The reaction B(C2H5)3(g) + H* → B(C2H5)2* + C2H6(g) (exchange with a surface group; the molecule's C atom bonds to the surface group's H atom, and the rest of the molecule stays on the surface) at a surface N adatom on N-adatom 2×2 surface of GaN(0001), covered with H (in-plane supercell area 1.05 nm²) was studied in ωB97M-V//r2SCAN+rVV10 (remark: not checked against measurements; a higher saddle may lie on the way), where its activation energy from an intermediate equals 1.86 eV, its transition state energy with respect to the isolated reactants equals -0.81 eV and its reverse activation barrier with an intermediate as starting state equals 1.93 eV.
the aqueous GeH3-SnH3 + HF2⁻ reaction (Ge–Sn cleavage, GeSn cluster model) (microsolvated by 3 additional H2O, c(etchant) = 1 mol/L, direct path without an adduct) was studied in PBE0-D3(BJ)/SMD//B3LYP-D4 (remark: this method missed its lab check; the change with temperature is unreliable), where its log10 of the per-bond transition state theory rate in s⁻¹ at 80 °C in 1 M etchant equals -7.8.